rhombohedral Sc2NS (R-3m) by GAM -> density of electronic states g(E) within roughly 0.4 eV on either side of the Fermi level 0.345 states/eV per atom
trigonal Cu2GeTe3 (P31m) by HSE06 hybrid DFT -> density of electronic states g(E) within roughly 0.4 eV on either side of the Fermi level 0.341 states/eV per atom
trigonal CGe8Si3 (P3m1) by MS2 -> density of electronic states g(E) within roughly 0.4 eV on either side of the Fermi level 0.076 states/eV per atom
Sc3Co2Ni (P4/mmm) by DFT-LDA -> density of electronic states g(E) within roughly 0.4 eV on either side of the Fermi level 0.695 states/eV per atom, spin polarization near the Fermi level 2.10 %, maximum local spin moment 0.208 μ_B
triclinic Pt5Si (P-1) by N12 -> density of electronic states g(E) within roughly 0.4 eV on either side of the Fermi level 0.843 states/eV per atom
monoclinic YB (P2_1/m) by MS-PBEl -> density of electronic states g(E) within roughly 0.4 eV on either side of the Fermi level 0.640 states/eV per atom
Pd5PtCu2 (I4/mmm) by HSE06 hybrid DFT -> density of electronic states g(E) within roughly 0.4 eV on either side of the Fermi level 0.608 states/eV per atom, maximum zone-centre phonon frequency ω_max of the modelled cell 253.6 cm⁻¹, enthalpy of mixing ΔH_mix from the Pm-3m end members Pd3Cu and Pt3Cu -5.380 meV/atom
monoclinic Zr6Al2GaC3 (C2/m), under biaxial strain of -3% in the (001) plane, other dimensions fixed by MS0 -> density of electronic states g(E) within roughly 0.4 eV on either side of the Fermi level 0.376 states/eV per atom
HfSc3Pd2Au6 (I4mm) by DFT (PBEsol) -> density of electronic states g(E) within roughly 0.4 eV on either side of the Fermi level 0.393 states/eV per atom, polycrystalline shear modulus in the Voigt-Reuss-Hill approximation 56.71 GPa, Hill Young's modulus E_H 151.0 GPa, maximum zone-centre phonon frequency ω_max of the modelled cell 245.3 cm⁻¹, enthalpy of mixing ΔH_mix from the P4mm end members Sc2PdAu3 and Hf2PdAu3 -1.349 meV/atom, Poisson's ratio from the Hill-averaged bulk and shear moduli 0.332
monoclinic Nb3SeS8 (C2/m) by r2SCAN+D3(BJ) -> density of electronic states g(E) within roughly 0.4 eV on either side of the Fermi level 0.524 states/eV per atom, maximum zone-centre phonon frequency ω_max of the modelled cell 374.4 cm⁻¹
tetragonal LuScTi4Co6 (I4/mmm), under 2.5 GPa pressure by DFT (PBEsol) -> density of electronic states g(E) within roughly 0.4 eV on either side of the Fermi level 0.940 states/eV per atom, spin polarization near the Fermi level -0.95 %, maximum local spin moment 0.193 μ_B
trigonal Sr3NbSn2O9 (P-3m1) by r2SCAN meta-GGA -> density of electronic states g(E) within roughly 0.4 eV on either side of the Fermi level 0.438 states/eV per atom